First-principles data

Formula & Symmetry & Case & Functional & Remark & Substitutional energy [eV] \\
\hline
Ga$_{4}$PAs$_{3}$ & P$\bar{4}$m2, no. 115 & sulfur-for-phosphorus substitution, substitution level 1/4 & hybrid DFT (HSE06) & doubtful: it includes the strain energy of another functional's geometry & 0.85 \\
SrCd$_{2}$Ge$_{2}$ & I4/mmm, no. 139 & antimony-for-germanium substitution, substitution level 1/10 & hybrid DFT (HSE06) & - & -0.04 \\
Rh$_{6}$Al$_{2}$B & Fm$\bar{3}$m, no. 225 & indium-for-aluminum substitution, substitution level 1/8 & DFT (PBEsol) & - & 0.96 \\
CaFeSbO5 & C2/c & Cd substituting for Fe, 1 in 4 & DFT (PBEsol) & - & 1.68 \\
La$_{2}$RhIn$_{8}$ & Cmmm, no. 65 & mercury-for-indium substitution (site 1 of 3), substitution level 1/24 & DFT (PBEsol) & - & 0.05 \\
L10 CoPt & - & gallium-for-platinum substitution, substitution level 1/16 & DFT (r2SCAN) & - & -0.17 \\
RhAgF$_{6}$ & R$\bar{3}$, no. 148 & lithium-for-silver substitution, substitution level 1/4 & DFT (r2SCAN) & - & -3.40 \\
Rh$_{3}$Pd & P4/mmm, no. 123 & iridium-for-rhodium substitution (next to 12 Rh), substitution level 1/24 & PET-OMat-S (machine-learned potential) & - & -0.17 \\
Zn$_{3}$Al$_{2}$Sn$_{3}$N$_{8}$ & Pm, no. 6 & lead-for-tin substitution (site 1 of 3), substitution level 1/6 & r2SCAN+SOC & doubtful: it includes the strain energy of another functional's geometry & 1.98 \\
Ca$_{2}$Ni$_{4}$InSb$_{3}$ & C222, no. 21 & lanthanum-for-calcium substitution, substitution level 1/6 & SevenNet-l3i5 (machine-learned potential) & - & -0.98 \\
Pt$_{2}$Cu & P3m1, no. 156 & gold-for-copper substitution (next to 3 Cu and 9 Pt), substitution level 1/12 & DFT (PBEsol) & - & 0.34 \\
6H-ZnS & P63mc & As substituting for Zn (site 2 of 3), 1 in 24 & hybrid DFT (HSE06) & doubtful: it includes the strain energy of another functional's geometry & 4.42 \\
V$_{4}$In$_{2}$CN & P$\bar{3}$m1, no. 164 & silicon-for-carbon substitution, substitution level 1/4 & DFT-LDA & doubtful: it includes the strain energy of another functional's geometry & 3.39 \\
6R-TaS2 & R3m & Sb substituting for S (site 1 of 4), 1 in 16 & r2SCAN+D3(BJ) & doubtful: the cells may differ in a second way, such as a distortion that only some of them made, so their differences needn't come from the stated change & 2.34 \\
LiBr & F$\bar{4}$3m, no. 216 & tellurium-for-bromine substitution, substitution level 1/27 & DFT (r2SCAN) & doubtful: the run may have ended in a false, metastable or unconverged electronic or spin state & 3.60 \\
Mo$_{3}$B$_{2}$ & P4/mbm, no. 127 & chromium-for-molybdenum substitution (12-fold site), substitution level 1/18 & DFT (r2SCAN) & - & 0.02 \\
La$_{5}$Si$_{3}$O & Fmmm, no. 69 & antimony-for-silicon substitution (9-fold site), substitution level 1/12 & hybrid DFT (HSE06) & - & -0.95 \\
Ca$_{2}$Sn$_{3}$O$_{8}$ & C2/m, no. 12 & tantalum-for-tin substitution (site 1 of 2), substitution level 1/6 & r2SCAN+rVV10 & doubtful: it includes the strain energy of another functional's geometry & -2.33 \\
Ti2TaNbC4 & Pmmm & N substituting for C (next to 2 Ta and 4 Ti), 1 in 16 & DFT (PBEsol) & - & -1.74 \\
Sn$_{5}$Ge$_{3}$Si$_{4}$ & P3m1, no. 156 & oxygen-for-germanium substitution (next to 3 Ge and 1 Sn), substitution level 1/9 & r2SCAN+D3(BJ) & - & -0.03 \\
Hg2CuTi-type Mn$_{2}$CoGe & - & zinc-for-cobalt substitution, substitution level 1/8 & DFT (r2SCAN) & doubtful & -1.58 \\
Ti$_{6}$CSb & R$\bar{3}$, no. 148 & bismuth-for-antimony substitution, substitution level 1/4 & r2SCAN+SOC & doubtful: it includes the strain energy of another functional's geometry & 1.14 \\
Fe$_{2}$CoSn & F$\bar{4}$3m, no. 216 & indium-for-tin substitution, substitution level 1/8 & DFT (PBEsol) & - & 0.57 \\
stannite-type Cu$_{2}$CdGeTe$_{4}$ & - & lead-for-cadmium substitution, substitution level 1/5 & vdW-DF2 & doubtful: it includes the strain energy of another functional's geometry & 0.36 \\